DFT results

RhNi<sub>7</sub> in Fm-3m, -0.8% biaxial strain in the (001) plane by PET-OMat-S (machine-learned potential) => volume 11 Å³ per atom